Calculated properties

tetragonal YB<sub>2</sub>C<sub>2</sub> [P4/mbm], lanthanum at the yttrium position (La<sub>Y</sub>), 1/8 substitution by LAK => DOS near E<sub>F</sub> (about ±0.4 eV) 0.172 states/eV per atom
orthorhombic PdCo<sub>3</sub> [Pmm2], silver at the palladium position (Ag<sub>Pd</sub>), 1/8 substitution by r2SCAN meta-GGA => DOS near E<sub>F</sub> (about ±0.4 eV) 0.721 states/eV per atom, spin polarisation in the vicinity of the Fermi level -66.16 %, total spin magnetic moment of the cell 46.27 Bohr magnetons, largest local magnetic moment (spin contribution) 2.004 Bohr magnetons
monoclinic Ti<sub>4</sub>Hf<sub>2</sub>C<sub>3</sub>N<sub>3</sub> [C2], neutral carbon vacancy (V<sub>C</sub>) (site 2 of 3), supercell of 36 atoms by DFT (PBE) => DOS near E<sub>F</sub> (about ±0.4 eV) 0.309 states/eV per atom
alpha-Sn [Fd-3m] by DFT (PBE) => DOS near E<sub>F</sub> (about ±0.4 eV) 0.078 states/eV per atom
ZrTiSi2 [Pmc21], Nb substituting for Zr (site 2 of 2), 12.5% Nb by DFT (PBE) => DOS near E<sub>F</sub> (about ±0.4 eV) 0.391 states/eV per atom
hexagonal AlWNbC [P6<sub>3</sub>mc] by r2SCAN meta-GGA => DOS near E<sub>F</sub> (about ±0.4 eV) 0.417 states/eV per atom
ZrTiV2Si8 [C222] by r2SCAN meta-GGA => DOS near E<sub>F</sub> (about ±0.4 eV) 0.317 states/eV per atom, enthalpy of mixing ΔH<sub>mix</sub> from the F222 end members TiVSi<sub>4</sub> and ZrVSi<sub>4</sub> 4.940 meV per atom
rhombohedral In<sub>2</sub>PSb [R3m], silicon at the phosphorus position (Si<sub>P</sub>), x_Si = 14.3% by MS2 => DOS near E<sub>F</sub> (about ±0.4 eV) 0.135 states/eV per atom
Al4Hf2C5 [R-3m], N substituting for C (next to 6 Hf), 20% N by r2SCAN meta-GGA => DOS near E<sub>F</sub> (about ±0.4 eV) 0.102 states/eV per atom
hexagonal MoNbB<sub>4</sub> [P6/mmm], neutral niobium vacancy (V<sub>Nb</sub>), supercell of 24 atoms by DFT (PBEsol) => DOS near E<sub>F</sub> (about ±0.4 eV) 0.361 states/eV per atom
trigonal Sn<sub>2</sub>ZnNi [P-3m1], silver at the zinc position (Ag<sub>Zn</sub>), 16.7% Ag-doped, under -2% (0001) epitaxial strain by DFT (PBEsol) => DOS near E<sub>F</sub> (about ±0.4 eV) 0.391 states/eV per atom
monoclinic PtTiZr<sub>2</sub>Si<sub>4</sub> [Pm] by DFT (PBE) => DOS near E<sub>F</sub> (about ±0.4 eV) 0.548 states/eV per atom